{"formula": "bare Si(100)-p(2×2) surface with asymmetric dimers", "case": "one impact of a neutral 25 eV C atom, normal incidence, impact parameters 1.79 Å to top-layer Si and 0.84 Å to Si at depth 1.4 Å, slab at 0 K, depth measured from the topmost host atom, positive inward", "xc": "r2SCAN molecular dynamics", "remark": "one trajectory, not a mean", "distance from the projectile to its nearest atom (at 0.4 fs) [Å]": 3.50, "distance from the projectile to its nearest atom (at 3.6 fs) [Å]": 2.97, "distance from the projectile to its nearest atom (at 6.6 fs) [Å]": 2.49, "distance from the projectile to its nearest atom (at 9.7 fs) [Å]": 2.07, "distance from the projectile to its nearest atom (at 12.6 fs) [Å]": 1.78, "distance from the projectile to its nearest atom (at 15.6 fs) [Å]": 1.53}
{"formula": "a-SiO2 surface model carrying 1.4 free OH per square nanometre", "case": "one impact of a neutral 5 eV Cl atom, incident along the normal, aimed at a point 0.1 Å from the highest Si atom, on a line that passes 1.28 Å from O at the top and 1.96 Å from H 0.1 Å above the top, slab at 0 K, depths below the host's highest atom, negative above it", "xc": "r2SCAN molecular dynamics", "remark": "one trajectory, not a mean; a learned potential made the glass", "distance from the projectile to its nearest atom (at 118.3 fs) [Å]": 2.40, "distance from the projectile to its nearest atom (at 158.6 fs) [Å]": 2.17, "distance from the projectile to its nearest atom (at 239.6 fs) [Å]": 2.60, "distance from the projectile to its nearest atom (at 280.1 fs) [Å]": 2.44, "distance from the projectile to its nearest atom (at 320.6 fs) [Å]": 2.66, "distance from the projectile to its nearest atom (at 401.6 fs) [Å]": 2.87}
{"formula": "p(2×1)-O/Mo(110) with O at 0.5 ML in 3-fold hollow sites", "case": "one impact of a neutral 25 eV Kr atom, θi = 0°, aimed at a spot 0.1 Å from the highest-lying Mo atom, trajectory line 1.77 Å from O lying 1.1 Å above the top and 1.78 Å from O lying 1.1 Å above the top, T = 0 K, depth counted down from the host's highest atom, negative above it", "xc": "r2SCAN molecular dynamics", "remark": "one trajectory, not a mean", "distance from the projectile to its nearest atom (at 63.2 fs) [Å]": 2.64, "distance from the projectile to its nearest atom (at 87.2 fs) [Å]": 2.65, "distance from the projectile to its nearest atom (at 111.2 fs) [Å]": 2.85, "distance from the projectile to its nearest atom (at 135.2 fs) [Å]": 2.76, "distance from the projectile to its nearest atom (at 183.2 fs) [Å]": 3.21, "distance from the projectile to its nearest atom (at 207.2 fs) [Å]": 3.61}